First-principles data

crystal, symmetry, theory, result
(010)-oriented KBaBAs2O8 surface, Cc, DFT (r2SCAN), surface energy 0.64 J/m²
yttrium cobalt silicide (YCo2Si2), I4/mmm, r2SCAN+rVV10, energy of formation -0.78 eV per atom
magnesium zinc selenide (MgZn2Se3), Cmc2_1, DFT (r2SCAN), calculated least direct gap 2.41 eV
fingerite (Cu11V6O26), -, "r2SCAN+U with the gap of HSE06, with independent particles", film's extinction coefficient k at 365 nm 0.13; film's refractive index n at 365 nm 2.62